* amorphous SiO2 with 4.1 OH per nm², reaction O-H* + WF6 → O-WF5* + HF at a full inhibitor layer of bis(dimethylamino)dimethylsilane (bound by SiMe2(NMe2)2 + H* → SiC4H12N* + C2H7N; 2.1 per nm²), less one molecule per cell,, 1.45 nm² cell, gas at 10 Pa: transition-state theory on rev-vdW-DF2//r2SCAN+rVV10 (remark: not checked against measurements; one patch of a glass that a learned potential made; the reference layer relaxed to a lower form; the slab has a lower form; with estimated vibrations) Arrhenius activation energy Ea with the adsorbed state as initial state, T = 400 °C 1.03 eV, log10 k_fwd (k_fwd in s⁻¹, adsorbed reactant) at 400 °C 3.5, log10(k_rev/s⁻¹) at 400 °C 10.9, decadic logarithm of the reaction probability per incident molecule at 400 °C -10.7
* bare Mo(110), reaction C6H6N* + H2O → aniline + OH* at a full inhibitor layer of aniline (bound by aniline → C6H6N* + ½ H2; 2.6 per nm²), 1.54 nm² cell, gas at 10 Pa: transition-state theory on rev-vdW-DF2//r2SCAN+rVV10 (remark: r2SCAN+rVV10 missed its lab check on layers' densities and losses) Arrhenius activation energy Ea with the adsorbed state as initial state, T = 250 °C 1.26 eV, log10 k_fwd (k_fwd in s⁻¹, adsorbed reactant) at 250 °C -2.3, log10(k_rev/s⁻¹) at 250 °C 9.1, Arrhenius activation energy for product desorption into the gas phase at 250 °C 1.28 eV, log10 of the first-order rate constant for desorption of the gaseous product in s⁻¹ at 250 °C 8.3, decadic logarithm of the reaction probability per incident molecule at 250 °C -15.7